We ran CCSD(T)//ωB97X-D3(BJ) on gaseous Si2F6 (name: hexafluorodisilane) and found that its VIE is 13.16 eV, its adiabatic IE is 11.55 eV and its adiabatic electron affinity is 0.46 eV.
We ran ωB97M-V//ωB97X-D3(BJ) on gaseous SnF3Br (name: bromotrifluorotin) (remark: not checked against measurements) and found that its VIE is 12.21 eV, its adiabatic IE is 11.57 eV, its vertical electron affinity is 1.42 eV, its adiabatic electron affinity is 2.58 eV and its vertical detachment energy (VDE) of the anion is 3.89 eV.